[PBEsol with a finer k-mesh on r²SCAN+rVV10 geometries] a shorted capacitor of polar (Pca21) ZrO2 (001) between Ti-ended TiN(111) electrodes, 8 cation planes thick, rock-salt TiN strained to fit the film, abrupt single-domain model, polarization counted from cubic fluorite, with 1 O removed for each outermost cation at its top interface, polarized toward the top interface (remark: not checked against measurements; the film became distorted at an interface; includes any change in the interface's reconstruction): formation energy of the O-deficient interface from the stoichiometric one, referenced to O2 at 0 K without correction = 5.22 eV per O removed
[PBEsol with a finer k-mesh on r²SCAN+rVV10 geometries] orthorhombic (Pca2_1) Hf0.5Zr0.5O2(001) ferroelectric capacitor with O-terminated RuO2(100) electrodes at zero bias, 8 cation planes thick, ordered alloy, rutile RuO2 strained to fit the film, abrupt single-domain model, polarization counted from cubic fluorite, with 1/2 O removed for each outermost cation at its top interface, polarized toward the top interface, polarity named as it started (remark: not checked against measurements; the film didn't stay uniform, so its phase and any polarization are only the starting ones; the relaxation didn't fully converge; an electrode reconstructed; an energy is sensitive to spin; the reference film became distorted at an interface; includes any change in the interface's reconstruction): formation energy of the O-deficient interface from the stoichiometric one, referenced to O2 at 0 K without correction = 3.15 eV per O removed